{"formula": "Bi₂ScGaO₆", "sg": "R3", "xc": "vdW-DF3-opt2", "heat of formation [eV/atom]": -2.1}
{"formula": "LiReO₄", "sg": "Cmc2₁", "xc": "r2SCAN+U", "net magnetic moment μ [μ_B/atom]": 0.0}
{"formula": "BaEu₂PtO₅", "sg": "P4/mbm", "xc": "r2SCAN", "largest site-resolved magnetic moment [μ_B]": 6.08, "saturation magnetisation μ_0M_s [T]": 1.06, "magnitude of the spin polarisation P at the Fermi energy [%]": 100, "magnetic energy difference ΔE = E_other − E_FM (lowest-energy other order) [meV per magnetic atom]": 11}
{"formula": "LiCaAs", "sg": "Pnma", "xc": "r2SCAN+rVV10", "average volume per atom [Å3/atom]": 20}
{"formula": "AgBiS₂", "sg": "Fd3̄m", "xc": "HSE06", "computed smallest direct band-gap energy E_g,dir [eV]": 2.29}
{"formula": "GdPdAl", "sg": "Pnma", "xc": "r2SCAN", "heat of formation [eV/atom]": -0.9}
{"formula": "RbSc₂HTe₂", "sg": "P4/mmm", "xc": "r2SCAN+rVV10", "computed energy gap [eV]": 0.0}
{"formula": "KEu2InSe4", "sg": "Cmmm", "xc": "r2SCAN+rVV10", "remark": "the magnetic order is undecided", "largest site-resolved magnetic moment [μ_B]": 6.79, "saturation magnetisation μ_0M_s [T]": 0.72, "magnitude of the spin polarisation P at the Fermi energy [%]": 84, "magnetic energy difference ΔE = E_other − E_FM (lowest-energy other order) [meV per magnetic atom]": 1}